Computed values

[the Bethe-Salpeter equation (on r2SCAN's bands)] FeOCl-type HfNCl: BSE-calculated electron–hole binding energy of the lowest-lying spin-singlet exciton = 0.381 eV, first bright exciton energy above S_1 = 0.000 meV
[the Bethe-Salpeter equation (on r2SCAN's bands)] Li3PO2S2 (P21/c), gap: G0W0: BSE-calculated electron–hole binding energy of the lowest-lying spin-singlet exciton = 1.127 eV, first bright exciton energy above S_1 = 48 meV, E(first non-dark singlet) − E(S_1) = 19 meV, total oscillator strength of the first bright excitonic transition = 0.17 per nm³, lowest bright exciton oscillator strength for optimally polarised light = 0.5 per nm³, singlet–triplet exchange splitting of the lowest exciton = 531.9 meV
[the Bethe-Salpeter equation (on r2SCAN's bands)] tetragonal LiYO2 (I41/amd): BSE-calculated electron–hole binding energy of the lowest-lying spin-singlet exciton = 0.442 eV, first bright exciton energy above S_1 = 0.000 meV, E(first non-dark singlet) − E(S_1) = 0.000 meV, total oscillator strength of the first bright excitonic transition = 1.91 per nm³, lowest bright exciton oscillator strength for optimally polarised light = 2.9 per nm³, singlet–triplet exchange splitting of the lowest exciton = 232.9 meV
[the Bethe-Salpeter equation (on r2SCAN's bands)] Cs2LiInF6 (Fm-3m), gap: HSE06: BSE-calculated electron–hole binding energy of the lowest-lying spin-singlet exciton = 1.993 eV, first bright exciton energy above S_1 = 207 meV, total oscillator strength of the first bright excitonic transition = 5.00 per nm³, lowest bright exciton oscillator strength for optimally polarised light = 5.0 per nm³, singlet–triplet exchange splitting of the lowest exciton = 425.3 meV
[the Bethe-Salpeter equation (on r2SCAN's bands)] CsLi2TlI4 (P-4m2): BSE-calculated electron–hole binding energy of the lowest-lying spin-singlet exciton = 0.502 eV, singlet–triplet exchange splitting of the lowest exciton = 75.6 meV
[the Bethe-Salpeter equation (on r2SCAN's bands)] RbTlI2 (P4/mmm): BSE-calculated electron–hole binding energy of the lowest-lying spin-singlet exciton = 0.271 eV, first bright exciton energy above S_1 = 0.000 meV, E(first non-dark singlet) − E(S_1) = 0.000 meV
[the Bethe-Salpeter equation (on r2SCAN's bands)] CsTaO2F2 (P-62m): BSE-calculated electron–hole binding energy of the lowest-lying spin-singlet exciton = 1.406 eV, E(first non-dark singlet) − E(S_1) = 21 meV, singlet–triplet exchange splitting of the lowest exciton = 79.0 meV
[the Bethe-Salpeter equation (on r2SCAN's bands)] Ga4(NH3)(NH2)Cl9 (P1): BSE-calculated electron–hole binding energy of the lowest-lying spin-singlet exciton = 1.018 eV, first bright exciton energy above S_1 = 0.000 meV, total oscillator strength of the first bright excitonic transition = 1.31 per nm³, lowest bright exciton oscillator strength for optimally polarised light = 3.9 per nm³, singlet-triplet splitting of the lowest excitons = 1212.2 meV
[the Bethe-Salpeter equation (on r2SCAN's bands)] cubic Sc2O3 (Ia-3): BSE-calculated electron–hole binding energy of the lowest-lying spin-singlet exciton = 0.510 eV, first bright exciton energy above S_1 = 327 meV, E(first non-dark singlet) − E(S_1) = 293 meV, total oscillator strength of the first bright excitonic transition = 0.23 per nm³, lowest bright exciton oscillator strength for optimally polarised light = 0.2 per nm³, singlet–triplet exchange splitting of the lowest exciton = 26.0 meV
[the Bethe-Salpeter equation (on r2SCAN's bands)] CaGaF5 (C2/c): BSE-calculated electron–hole binding energy of the lowest-lying spin-singlet exciton = 1.802 eV, first bright exciton energy above S_1 = 356 meV, total oscillator strength of the first bright excitonic transition = 0.98 per nm³, lowest bright exciton oscillator strength for optimally polarised light = 3.0 per nm³, singlet–triplet exchange splitting of the lowest exciton = 193.9 meV
[the Bethe-Salpeter equation (on r2SCAN's bands)] Sb2O2(SO4) (C2/c): BSE-calculated electron–hole binding energy of the lowest-lying spin-singlet exciton = 0.783 eV, first bright exciton energy above S_1 = 0.000 meV, E(first non-dark singlet) − E(S_1) = 0.000 meV, total oscillator strength of the first bright excitonic transition = 4.25 per nm³, lowest bright exciton oscillator strength for optimally polarised light = 12.8 per nm³, singlet–triplet exchange splitting of the lowest exciton = 582.5 meV
[the Bethe-Salpeter equation (on r2SCAN's bands)] Ba2OS (P4/nmm): BSE-calculated electron–hole binding energy of the lowest-lying spin-singlet exciton = 0.355 eV, first bright exciton energy above S_1 = 130 meV, total oscillator strength of the first bright excitonic transition = 0.68 per nm³, singlet–triplet exchange splitting of the lowest exciton = 13.0 meV
[the Bethe-Salpeter equation (on r2SCAN's bands)] LiInF4 (Pbcn): BSE-calculated electron–hole binding energy of the lowest-lying spin-singlet exciton = 1.290 eV, first bright exciton energy above S_1 = 0.000 meV, E(first non-dark singlet) − E(S_1) = 0.000 meV, total oscillator strength of the first bright excitonic transition = 0.16 per nm³, lowest bright exciton oscillator strength for optimally polarised light = 0.5 per nm³, singlet–triplet exchange splitting of the lowest exciton = 163.6 meV
[the Bethe-Salpeter equation (on r2SCAN's bands)] BaPtH4 (C2/c): BSE-calculated electron–hole binding energy of the lowest-lying spin-singlet exciton = 0.517 eV, first bright exciton energy above S_1 = 0.000 meV, total oscillator strength of the first bright excitonic transition = 3.86 per nm³, lowest bright exciton oscillator strength for optimally polarised light = 11.6 per nm³, singlet–triplet exchange splitting of the lowest exciton = 584.4 meV
[the Bethe-Salpeter equation (on r2SCAN's bands)] GeO2 (I-4m2), gap: G0W0: BSE-calculated electron–hole binding energy of the lowest-lying spin-singlet exciton = 1.133 eV, first bright exciton energy above S_1 = 200 meV, total oscillator strength of the first bright excitonic transition = 0.20 per nm³, lowest bright exciton oscillator strength for optimally polarised light = 0.6 per nm³, singlet–triplet exchange splitting of the lowest exciton = 320.1 meV
[the Bethe-Salpeter equation (on r2SCAN's bands)] K2CuTaSe4 (Fddd): BSE-calculated electron–hole binding energy of the lowest-lying spin-singlet exciton = 0.728 eV, first bright exciton energy above S_1 = 348 meV, total oscillator strength of the first bright excitonic transition = 0.85 per nm³, lowest bright exciton oscillator strength for optimally polarised light = 2.6 per nm³, singlet–triplet exchange splitting of the lowest exciton = 192.7 meV
[the Bethe-Salpeter equation (on r2SCAN's bands)] ScCl3 (R-3): BSE-calculated electron–hole binding energy of the lowest-lying spin-singlet exciton = 1.520 eV, first bright exciton energy above S_1 = 146 meV, E(first non-dark singlet) − E(S_1) = 16 meV, total oscillator strength of the first bright excitonic transition = 2.66 per nm³, lowest bright exciton oscillator strength for optimally polarised light = 4.0 per nm³, singlet–triplet exchange splitting of the lowest exciton = 54.1 meV
[the Bethe-Salpeter equation (on r2SCAN's bands)] S3O8 (P1), gap: G0W0: BSE-calculated electron–hole binding energy of the lowest-lying spin-singlet exciton = 3.298 eV, first bright exciton energy above S_1 = 0.000 meV, E(first non-dark singlet) − E(S_1) = 0.000 meV, total oscillator strength of the first bright excitonic transition = 0.46 per nm³, lowest bright exciton oscillator strength for optimally polarised light = 1.4 per nm³, singlet–triplet exchange splitting of the lowest exciton = 1061.8 meV
[the Bethe-Salpeter equation (on r2SCAN's bands)] CsB(OH)4·2H2O (Cc), gap: G0W0: BSE-calculated electron–hole binding energy of the lowest-lying spin-singlet exciton = 1.131 eV, first bright exciton energy above S_1 = 529 meV, E(first non-dark singlet) − E(S_1) = 0.000 meV, total oscillator strength of the first bright excitonic transition = 0.74 per nm³, lowest bright exciton oscillator strength for optimally polarised light = 2.2 per nm³, singlet–triplet exchange splitting of the lowest exciton = 143.7 meV
[the Bethe-Salpeter equation (on r2SCAN's bands)] petedunnite (CaZnSi2O6) (C2/c), gap: G0W0: BSE-calculated electron–hole binding energy of the lowest-lying spin-singlet exciton = 0.622 eV, first bright exciton energy above S_1 = 304 meV, E(first non-dark singlet) − E(S_1) = 304 meV, singlet–triplet exchange splitting of the lowest exciton = 104.9 meV
[the Bethe-Salpeter equation (on r2SCAN's bands)] Sn2(BF4)IF2 (P1): BSE-calculated electron–hole binding energy of the lowest-lying spin-singlet exciton = 1.065 eV, first bright exciton energy above S_1 = 0.000 meV, total oscillator strength of the first bright excitonic transition = 7.68 per nm³, lowest bright exciton oscillator strength for optimally polarised light = 23.0 per nm³, singlet–triplet exchange splitting of the lowest exciton = 462.9 meV
[the Bethe-Salpeter equation (on r2SCAN's bands)] N3O5F (P1): BSE-calculated electron–hole binding energy of the lowest-lying spin-singlet exciton = 3.830 eV, first bright exciton energy above S_1 = 2123 meV, total oscillator strength of the first bright excitonic transition = 0.13 per nm³, lowest bright exciton oscillator strength for optimally polarised light = 0.4 per nm³, singlet-triplet splitting of the lowest excitons = 878.1 meV
[the Bethe-Salpeter equation (on r2SCAN's bands)] Nb2OCl7 (Cm): BSE-calculated electron–hole binding energy of the lowest-lying spin-singlet exciton = 1.685 eV, singlet–triplet exchange splitting of the lowest exciton = 400.9 meV
[the Bethe-Salpeter equation (on r2SCAN's bands)] yavapaiite-type BaTi(PO4)2, gap: G0W0: BSE-calculated electron–hole binding energy of the lowest-lying spin-singlet exciton = 1.411 eV, first bright exciton energy above S_1 = 387 meV, E(first non-dark singlet) − E(S_1) = 214 meV, total oscillator strength of the first bright excitonic transition = 0.22 per nm³, lowest bright exciton oscillator strength for optimally polarised light = 0.7 per nm³, singlet–triplet exchange splitting of the lowest exciton = 73.7 meV
[the Bethe-Salpeter equation (on r2SCAN's bands)] CaBr2 (R-3m): BSE-calculated electron–hole binding energy of the lowest-lying spin-singlet exciton = 1.094 eV, first bright exciton energy above S_1 = 0.000 meV, total oscillator strength of the first bright excitonic transition = 1.14 per nm³
[the Bethe-Salpeter equation (on r2SCAN's bands)] Li5NCl2 (R-3m): BSE-calculated electron–hole binding energy of the lowest-lying spin-singlet exciton = 0.473 eV, first bright exciton energy above S_1 = 0.000 meV, total oscillator strength of the first bright excitonic transition = 1.05 per nm³, singlet–triplet exchange splitting of the lowest exciton = 68.9 meV
[the Bethe-Salpeter equation (on r2SCAN's bands)] ZrOS (P213): BSE-calculated electron–hole binding energy of the lowest-lying spin-singlet exciton = 0.324 eV, first bright exciton energy above S_1 = 0.000 meV, singlet–triplet exchange splitting of the lowest exciton = 66.5 meV
[the Bethe-Salpeter equation (on r2SCAN's bands)] Na3HO (R3c): BSE-calculated electron–hole binding energy of the lowest-lying spin-singlet exciton = 1.102 eV, first bright exciton energy above S_1 = 0.000 meV, total oscillator strength of the first bright excitonic transition = 2.57 per nm³, lowest bright exciton oscillator strength for optimally polarised light = 7.7 per nm³, singlet–triplet exchange splitting of the lowest exciton = 292.6 meV
[the Bethe-Salpeter equation (on r2SCAN's bands)] SiHCl (P21/m): BSE-calculated electron–hole binding energy of the lowest-lying spin-singlet exciton = 1.055 eV, first bright exciton energy above S_1 = 0.000 meV, total oscillator strength of the first bright excitonic transition = 2.52 per nm³, singlet–triplet exchange splitting of the lowest exciton = 267.6 meV
[the Bethe-Salpeter equation (on r2SCAN's bands)] NaLaW2O8 (I-4), gap: HSE06: BSE-calculated electron–hole binding energy of the lowest-lying spin-singlet exciton = 1.626 eV, first bright exciton energy above S_1 = 388 meV, E(first non-dark singlet) − E(S_1) = 172 meV, total oscillator strength of the first bright excitonic transition = 0.53 per nm³, lowest bright exciton oscillator strength for optimally polarised light = 1.6 per nm³, singlet–triplet exchange splitting of the lowest exciton = 178.0 meV
[the Bethe-Salpeter equation (on r2SCAN's bands)] BaHCl (P4/nmm): BSE-calculated electron–hole binding energy of the lowest-lying spin-singlet exciton = 0.512 eV, first bright exciton energy above S_1 = 451 meV, singlet–triplet exchange splitting of the lowest exciton = 121.9 meV
[the Bethe-Salpeter equation (on r2SCAN's bands)] elpasolite K2NaScF6 (Fm-3m): BSE-calculated electron–hole binding energy of the lowest-lying spin-singlet exciton = 3.623 eV, first bright exciton energy above S_1 = 297 meV, total oscillator strength of the first bright excitonic transition = 0.76 per nm³, singlet–triplet exchange splitting of the lowest exciton = 220.4 meV